Computed values

At the DFT-PBEsol level, TiCo4Al3 [I4/mmm, #139] shows a N(E) within ~0.2 eV of E_F of 0.641 states/eV per atom, a degree of spin polarisation around E_F of 43.42 %, a Hill shear modulus of 84.20 GPa, a Hill-averaged Young's modulus of 220.6 GPa, a second-order elastic constant C11 of 338.9 GPa and a second-order elastic constant C12 of 68.81 GPa.